Simulation summary

RbTlS in C2/m, no. 12, neutral Tl vacancy, 36-atom supercell
functional: r²SCAN
mean outward relaxation of the nearest neighbours around the defect: 0.111 Å
largest displacement magnitude among host-lattice atoms: 0.636 Å

V3C2 in Cmcm, no. 63
functional: GGA-PBEsol
average volume per atom: 10 Å³/atom

ZrS2Br2 in P-1, no. 2
functional: HSE06+D3(BJ)
remark: doubtful
average electron effective mass: 2.47 m_0

Au2Cu4Sn3Bi3 in P3m1, no. 156, Au-site Zn (next to 6 Bi and 2 Cu), 1/6 substitution
functional: GGA-PBEsol
near-Fermi-level density of states (DOS, window half-width ≈ 0.4 eV): 0.405 states/eV per atom

NbSe2 in P63/mmc
functional: GFN1-xTB (tight binding)
remark: doubtful: it relaxed to a cell whose proportions differ from the given one's by over 8%
near-Fermi-level density of states (DOS, window half-width ≈ 0.4 eV): 0.998 states/eV per atom

SnZnS2, Zn-site In in a sheet, 1/8 substitution
functional: HSE12
remark: doubtful
CBM depth below vacuum: 4.3 eV

TiCuAl2 in P4/mmm, no. 123
functional: GGA-PBEsol
theoretical band gap: 0.0 eV

Zr2MoB6 (10-10) in P6/mmm, no. 191, film 4.6 angstroms in thickness
functional: SevenNet-0 (machine-learned potential)
surface energy per unit area: 2.5 J/m^2

Ag2HgSiS2Se2 in C2, no. 5, Se-site Sb, 1/8 substitution
functional: r²SCAN
substitution energy: 1.5 eV

Ru3CuAl4 in P4/mmm, no. 123, neutral O interstitial defect, 32-atom supercell
functional: GGA-PBEsol
near-Fermi-level density of states (DOS, window half-width ≈ 0.4 eV): 0.427 states/eV per atom

TiSn3NbS10 in P3m1, no. 156, neutral S vacancy (site 7 of 10), supercell size: 45 atoms, reference: pure elements
functional: HSE06+D3(BJ)
remark: doubtful: it includes the strain energy of another functional's geometry
E_form: 2.0 eV

TaNb14Sb in P4/mmm, no. 123, neutral Nb vacancy (site 1 of 5), 32-atom supercell
functional: HSE
near-Fermi-level density of states (DOS, window half-width ≈ 0.4 eV): 0.847 states/eV per atom

half-Heusler TiRhSb
functional: optB88-vdW
theoretical width of the largest electronic gap close to EF: 0.786 eV
theoretical HOMO-LUMO energy gap ΔEHL: 0.786 eV

BiAsSe3 in R3m, no. 160
functional: rVV10
theoretical band gap: 0.3 eV

RuB (ruthenium monoboride) in I41md, no. 109, (110)-oriented surface, film 4.0 angstroms in thickness
functional: r²SCAN
⟨dNN⟩: 2.074 Å
slab thickness between the outermost nuclei: 2.656 Å
closest atom–atom distance: 2.068 Å

Au3Sb2 (010) in Pbam, no. 55, film 8.4 angstroms in thickness
functional: r²SCAN
theoretical band gap: 0.0 eV